Crystal & Symmetry & Case & Method & Remark & Result \\
\hline
tetragonal Mg4SrY3 & P4/mmm & - & DFT-r2SCAN & - & formation energy per atom -0.07 eV per atom \\
Sr2AlNbO6 & Fm-3m & +3% biaxial strain in the (001) plane & DFT-HSE06 & - & electron effective mass m* 0.93 m0 \\
monoclinic FeNi4Pd4 & C2/m & (100) biaxial strain, ε = +2% & DFT-PBEsol & - & a-axis lattice constant 8.007 Å; lattice parameter b 3.806 Å; c lattice constant 7.923 Å; theoretical density 10.30 g cm⁻³; mean nearest-neighbour distance 2.538 Å; shortest center-to-vertex distance in the Fe coordination polyhedron 2.572 Å \\
orthorhombic Co5Fe3 & Cmmm & - & DFT (LDA) & - & bulk modulus 255 GPa \\
monoclinic AlKSeTe & P2_1 & - & DFT-HSE06 & - & ΔE relative to the I212121 configuration -13.28 meV atom⁻¹ \\
cubic BCuGe4N4 & P-43m & - & DFT-PBEsol & doubtful: two programs disagree under PBEsol & formation energy per atom 1.39 eV per atom \\
tetragonal MoTi4 & I4/m & - & WC & - & N(E) within ~0.2 eV of EF 1.581 states/eV per atom \\
NbIrCo2 & Amm2 & - & DFT-PBEsol & - & formation energy per atom -0.34 eV per atom \\
hexagonal CuSc6SeTe & P-6 & - & HISS+SOC & - & N(E) within ~0.4 eV of EF 0.635 states/eV per atom \\
tetragonal CuPt6Sb & I4/mmm & - & vdW-DF3-opt1 & - & N(E) within ~0.4 eV of EF 0.747 states/eV per atom \\
tetragonal Ni6SiV & P4/mmm & -0.8% strain applied along the [100] axis & DFT-r2SCAN & - & c lattice constant 6.978 Å; theoretical density 8.417 g cm⁻³; mean nearest-neighbour distance 2.458 Å; shortest center-to-vertex distance in the Si coordination polyhedron 2.453 Å; largest Si–ligand distance in the first coordination shell 2.469 Å; mean strain normal to the load axis 0.299 % \\
tetragonal PtS & P4_2/mmc & (001) biaxial strain, ε = +1.5% & GFN1-xTB (tight binding) & doubtful: it relaxed to a cell whose proportions differ from the given one's by over 8% & strain energy per atom 2.006 meV atom⁻¹; average in-plane stress (σxx + σyy)/2 (tensile > 0) 1.197 GPa \\